Simulation summary

## reaction Pt(CH3)2(cod)* → Pt(CH3)2* + cod* on Si-terminated PtSi(011) (axes b < a < c), cod: 1,5-cyclooctadiene
optB88-vdW//rev-vdW-DF2 results
remark: this method puts whole depositions too far uphill; a pose with a barely broken bond is lower
reaction energy at infinite separation of the adsorbed species: -0.87 eV